## gaseous Si(OMe)3(Me-amd), name: (N,N'-dimethylacetamidinato)trimethoxysilane
G0W0@ωB97X-D3(BJ)//ωB97X-D3(BJ) results
remark: not checked against measurements
binding energy of occupied level 30 (counted from the highest, with levels of like energy grouped): 29.1 eV
binding energy of occupied level 31 (counted from the highest, with levels of like energy grouped): 30.5 eV
binding energy of occupied level 32 (counted from the highest, with levels of like energy grouped): 31.4 eV